According to GGA-PBEsol, orthorhombic WIr5 (Amm2) has a formation enthalpy of -0.17 eV/atom.
According to PET-OMat-S (machine-learned potential), PtTi4Al5 (P4/m) has a formation enthalpy of -0.48 eV/atom.
According to r²SCAN, orthorhombic V2CuZn (Ama2) has a formation enthalpy of 0.14 eV/atom.
According to PET-OMAD-S (machine-learned potential), monoclinic SrWAs3 (C2/m) has a formation enthalpy of -0.16 eV/atom.
At the HSE level, rhombohedral HgMg4SSe4 (R3m) shows a formation enthalpy of -1.21 eV/atom.
According to BEEF-vdW, cubic YReCo4 (F-43m) has a formation enthalpy of 0.11 eV/atom.
According to MACE-MPA-0 (machine-learned potential), monoclinic Sc3PTe2 (C2/c) has a formation enthalpy of -1.29 eV/atom.
According to rev-vdW-DF2, orthorhombic Sr2CaCl6 (Immm) has a formation enthalpy of -2.66 eV/atom.